Mg3HgS3Se (space group Cm) by HSE06 → effective mass of electrons 0.21 m0